Q: What does HSE06 hybrid DFT give for Cu2ZnS3 in P63/mmc?
A: The calculated VBM–CBM gap is 0.00 eV.

Task: estimate the r²SCAN+U result for tungsten pentoxide (W2O5) in C2/c.
Answer: modulus of rigidity 75 GPa and elastic modulus (E) 193 GPa

Task: estimate the r2SCAN meta-GGA result for RhNbO4 in Pca2_1.
Answer: total magnetic moment per atom 0.00 μ_B/atom

Task: estimate the r2SCAN meta-GGA result for SrMnSiO5 in C2/c.
Answer: ΔH_f -2.76 eV atom⁻¹